Computed values

The band of the antisymmetric Si-C stretch of CH3 bonded to Si (mixed with the motion of the slab's own bonds; rock of CH3 bonded to Si; 2 modes per cell) at the reacting site before the step O-SiMe3* + MoO2Cl2 → O-MoO2Cl* + SiMe3Cl (earlier: SiMe3(NMe2) binds at O-H and loses NMe2 as HNMe2) on α-cristobalite SiO2(101) with 4.9 single silanols per nm² (1.6 nm² cell) was studied in PBEsol (remark: not checked against measurements; less sure, as it couples to atoms that were held; rough, from few k-points), where its integrated IR absorption intensity per cell, summed over both in-plane polarisations equals 260 km/mol.
Within r²SCAN+rVV10, the band of the umbrella of CH3 bonded to Al (the higher in wavenumber of 2 such; one mode per cell) at the reacting site before the step AlMe2* → AlMe* + Me* (earlier: AlMe3 monomer dissociates at its bond to Me) on bare a-InGaZnO4 (1.2 nm² cell) (remark: not checked against measurements; one small patch, and a learned potential made the glass) is found to have an infrared intensity I_⊥ (per cell, field perpendicular to the surface plane) of 5.0 km/mol.
The band of the bend of SiH bonded to two Cl and Ge (the lower in wavenumber of 2 such; one mode per cell) at the reacting site after the step SiHCl3(g) → SiHCl2* + Cl* (at two bonded surface atoms (bare Ge and bare Ge)) on otherwise H-saturated Si(110) surface (1.3 nm² cell) was studied in r²SCAN+rVV10 (remark: not checked against measurements; the product may have lower forms), where its infrared intensity I_⊥ (per cell, field perpendicular to the surface plane) equals 62 km/mol.
Within PBEsol, the band of the wag of NH2 bonded to Hf and Si (one mode per cell) at the reacting site before the step N-Hf(NH2)(NMe2)2* + NH3 → N-Hf(NH2)2(NMe2)* + HNMe2 (earlier: Hf(NMe2)4 binds at N-H and loses NMe2 as HNMe2, then NH3 replaces the grafted group's NMe2 with NH2, releasing HNMe2) on (0001) surface of β-Si3N4 bearing 6.0 NH2 and 6.0 NH per square nanometer (1.5 nm² cell) (remark: not checked against measurements; rough, from few k-points) is found to have an integrated IR absorption intensity per cell, summed over both in-plane polarisations of 210 km/mol.
Within PBEsol, the band of the N-C stretch of CH2 bonded to C and N (mixed with the C-C stretch of CH3 bonded to C; rock of CH3 bonded to C; 2 modes per cell) at the reacting site after the step O-H* + Hf(NEtMe)4 → O-Hf(NEtMe)3* + HNEtMe on Ge(100)-(2×1), with one OH and one H on each dimer, and every OH on the same side of the row (1.3 nm² cell) (remark: not checked against measurements; the product may have lower forms) is found to have an infrared intensity I_⊥ (per cell, field perpendicular to the surface plane) of 7.6 km/mol.
Within PBEsol, the band of the C-C stretch of CH bonded to two C and Ir (mixed with the bend of CH bonded to two C and Ir; the highest in wavenumber of 3 such; one mode per cell) at the reacting site after the step RuCp2 → Ru(C5H5)* + C5H5* on pristine Ir(111) (1.0 nm² cell) (remark: not checked against measurements; the product may have lower forms) is found to have an infrared intensity I_⊥ (per cell, field perpendicular to the surface plane) of 0.2 km/mol.
Within rev-vdW-DF2, the band of the antisymmetric Mo-F stretch of F bonded to Mo and Ru (mixed with the Ru-F stretch of F bonded to Mo and Ru; skeletal bend at Mo bonded to five F and three Ru; the lower in wavenumber of 2 such; one mode per cell) at the reacting site after the step MoF6 → MoF5* + F* on bare Ru(0001) (1.0 nm² cell) (remark: not checked against measurements; the product may have lower forms) is found to have an infrared intensity I_⊥ (per cell, field perpendicular to the surface plane) of 0.0 km/mol.
The band of the Al-O stretch of O bonded to three Al and Hf (mixed with the Hf-O stretch of O bonded to Al and Hf; symmetric Hf-O stretch of O bonded to three Al and Hf; one mode per cell) at the reacting site after the step HfCl3* → HfCl2* + Cl* (earlier: HfCl4 dissociates at its bond to Cl) on α-Al2O3(0001) surface without adsorbates (1.4 nm² cell) was studied in r²SCAN+rVV10 (remark: not checked against measurements; other bonds also changed, which the equation doesn't show; the product may have lower forms), where its infrared intensity I_⊥ (per cell, field perpendicular to the surface plane) equals 23 km/mol.